Calculated properties

rev-vdW-DF2 run on decomposition of surface-bound CH3CH2CH3 to surface-bound CH3CH2CH2 and hydrogen adatom on Mo(111) (remark: this method missed its lab check) finished: activation energy from the adsorbed reactant = 0.56 eV, TS energy vs. gas-phase reactant = 0.15 eV
PBEsol run on zinc-blende GaAs, Li_i, in the most stable geometry along its diffusion pathway (remark: a rival form or path lies close; the same calculation in r2SCAN missed its lab check) finished: isotropic elastic dipole in charge state +1 with the Fermi level at the VBM (positive for lattice expansion) = 4.1 eV
rev-vdW-DF2 run on H2O adsorbed on N/Ti-terminated TiN(100) finished: vibrational zero-point energy change accompanying adsorption = 0.08 eV, q_Bader(ads) = -0.02 e, Δφ on adsorption at 1.07 nm² per adsorbate = -0.15 eV, maximum harmonic vibrational wavenumber of the adsorbate = 3633 cm⁻¹
RPBE//rev-vdW-DF2 run on the reaction Si3H8* → SiH3SiH2* + SiH3* on Si-terminated TiSi(210) (axes b < c < a) (remark: not checked against measurements; an adsorbate has partly split) finished: ΔE_rxn (species adsorbed separately) = -0.51 eV
RPBE//r2SCAN+rVV10 run on F/Ir(111) with 11.8 F atoms nm⁻² adsorbed on the originally clean surface, removal of one surface atom as IrF(g), periodic surface cell, 0.76 nm² in area (remark: not checked against measurements; an upper bound) finished: ΔE_rem (minimum over sites found, any ligands supplied by the surface) = 5.76 eV
r2SCAN run on HfO2 in the tetragonal P42/nmc phase with 6.25% titanium substitution on the cation sublattice, in-plane cell vectors of the polar phase's (111) plane scaled by +2% biaxial strain, own orientation of lowest energy, one special quasi-random Hf30Ti2O64 cell (remark: not checked against measurements; the tetragonal cell is distorted, and is tetragonal only on average) finished: ⟨ε∞⟩ = 4.78
HSE06 run on a Si dangling bond (backed by three O) with added H near the interface of SiO2 on Si(001) (model 2), 2.6 Å into the amorphous SiO2 from interface 1 (remark: one site in one model; its depth differs with its charge; a lower structure may be missing; this method missed its lab check) finished: binding energy (positive if bound) relative to interstitial H 5.3 Å into the amorphous SiO2 (Fermi level at the VBM of Si) = 2.86 eV
LAK on r2SCAN geometries run on amorphous In-Ga-Zn-O (In:Ga:Zn = 1:1:4), O atom (neighbours Zn at 1.91 Å (which has 4 O), Zn at 1.96 Å (4 O), In at 2.05 Å (3 O); 3.22 Å from the defect) at an O vacancy (charge +1; the missing O was bonded to 1 In and 2 Zn; nearest metals Zn at 1.8 Å, In at 1.9 Å, Zn at 1.9 Å, Zn at 2.9 Å and In at 3.0 Å) (remark: a learned potential made the glass; this form is never the stable one in HSE06) finished: s-orbital spin population in the atom's PAW sphere = 0.003 electrons, np↑ − np↓ within the atomic PAW sphere = 0.087 electrons
optB88-vdW//r2SCAN+rVV10 run on amorphous Si3N4 with surface densities of 4.3 NH2 and 4.3 NH per nm², reaction [C5H7O2]* + Ru(PhEt)(Et-chd) → [C5H7O2]Ru(PhEt)* + Et-chd (Ru(PhEt)(Et-chd) = (1-ethyl-1,4-cyclohexadiene)(ethylbenzene)ruthenium) at a full inhibitor layer of acetylacetone (enol) (bound by Hacac + NH2* → C5H7O2* + NH3; 3.4 per nm²), 1.16 nm² of surface per supercell (remark: not checked against measurements; its edge-sharing tetrahedra may be unusually reactive; one patch of a glass that a learned potential made; the slab has a lower form) finished: ΔE, separated reactants → separated products = 1.97 eV
r2SCAN+rVV10 run on wurtzite CdSe (P63mc, No. 186), Zr_Cd finished: net atomic charge of Zr from Bader analysis, defect charge state +2 = 2.02 e
r2SCAN+rVV10 on rescaled rev-vdW-DF2 geometries run on one Ni atom filling a single Co vacancy 3.0 Å beneath the Co/Si-terminated (100) facet of CoSi (remark: the same calculation in rev-vdW-DF2 missed its lab check on pure metals; the slab may have a lower magnetic state; the clean slab may be magnetic) finished: substitution energy (Ni taken from ferromagnetic solid Ni, Co returned to ferromagnetic solid Co) = -0.14 eV
detailed balance with unit sticking on rev-vdW-DF2 run on AlCl2I on the Al-terminated (110) surface of Al3Ta (remark: this method missed its lab check on binding energies) finished: log10 of the desorption rate constant in s⁻¹ at 200 °C = -7.9, log10 of the desorption rate constant in s⁻¹ at 300 °C = -3.5, log10 of the desorption rate constant in s⁻¹ at 400 °C = -0.5
r2SCAN run on β-Ga2O3 (C2/m), Ge on Ga's site next to interstitial O, charge +1, on the Ga site with 6 O at 1.94 to 2.08 Å and the O site with 3 Ga at 1.84 to 1.94 Å finished: Bader charge on a single Ga atom at 3.6 Å from the defect centre = 2.00 e
CCSD(T)//ωB97X-D3(BJ) run on the gas-phase dissociation MoFCl2 → MoFCl + Cl (remark: not checked against measurements) finished: bond dissociation energy at 0 K = 4.03 eV
r2SCAN run on amorphous In-Ga oxide (In:Ga = 1:1), 10 non-hydroxyl O atoms (those within 4 Å of the defect) at interstitial H (charge -1; as a hydroxyl; nearest metals Ga at 2.4 Å, In at 2.6 Å, In at 2.7 Å, Ga at 2.8 Å and Ga at 2.9 Å) (remark: not checked against measurements; a learned potential made the glass; the structure isn't a minimum in HSE06; metals trap two of the electrons, and in HSE06 such forms are almost never as stable as charge +1; includes a lasting rearrangement of the glass; without the cell's charged background, about 0.2 eV higher per unit of positive charge) finished: mean initial-state ΔEB(O 1s) relative to the same atoms with no defect = 0.02 eV
RPBE run on orthorhombic NiSi (Pnma, No. 62), Ni-vacancy-assisted migration of Ni-site Al, path: the lowest for long-range travel along one line (remark: not checked against measurements) finished: Em = 2.26 eV